Computed values

Formula, System, Theory, Remark, "E_form (E_F = electrode Fermi level, μ referenced to molecular H2) [eV]"
interstitial hydrogen in a monoclinic ZrO2(010) stack between TiN(001) electrodes, "9.2×10¹³ defects/cm² in monoclinic ZrO2, 9.2 Å from the electrode's outermost atomic layer at interface 2", r²SCAN, one site in one model; the defect moves or rebonds away from this site; includes a wider rearrangement of the stack; only one void was searched; not checked against measurements, -0.32